When ordered Zr$_{0.5}$Ti$_{0.5}$S$_{2}$ (space group #164) (-0.75% equibiaxial strain in (0001)) is calculated with r2SCAN+D3(BJ), the strain perpendicular to the (0001) plane is 0.321 %. When ordered Rb$_{0.8}$K$_{0.2}$H (space group #166) (-1% equibiaxial strain in (0001)) is calculated with r2SCAN meta-GGA, the strain perpendicular to the (0001) plane is 0.635 %. When InGa$_{4}$PAs$_{4}$ (space group #160) (+0.75% equibiaxial strain in (0001)) is calculated with HSE06 hybrid DFT, the strain perpendicular to the (0001) plane is -0.333 %. We ran r2SCAN meta-GGA on BeZnS$_{2}$ (space group #160) (+0.8% equibiaxial strain in (0001)) and found that its strain perpendicular to the (0001) plane is -0.396 %.